| Formula | Space group | Method | Remark | Maximum zone-center phonon frequency (no LO-TO splitting) [cm⁻¹] |
|---|---|---|---|---|
| CaMgCu2P2 | P-3m1 | PET-OMAD-S (machine-learned potential) | without LO-TO splitting | 325 |
| W2RuSe4 | P-1 | DFT (PBEsol) | without LO-TO splitting | 307 |
| Hf2RuRh | P4/mmm | vdW-DF3-opt2 | without LO-TO splitting | 186 |
| LaTl5Te4 | C2/m | PET-MAD-S 1.6 (machine-learned potential) | without LO-TO splitting | 122 |
| Ruddlesden-Popper Rb3Cd2Cl7 | - | DFT (PBEsol) | without LO-TO splitting | 244 |
| MgCd2HgTe4 | R3m | DFT (PBEsol) | without LO-TO splitting | 256 |
| CaMgSi2P4 | I-4 | DFT (PBEsol) | without LO-TO splitting | 512 |
| In4S3Se3 | Pm | rVV10 | without LO-TO splitting | 321 |